## FrK2Ag3Bi2 (R-3m)
DFT-PBEsol results
mean electron effective mass: 0.19 m_e